Within HSE06, a Mg-on-Hf substitution adjacent to a F-on-O substitution in ferroelectric orthorhombic hafnium dioxide (remark: shallow levels aren't counted) is found to have a min. stable charge state of -3 e.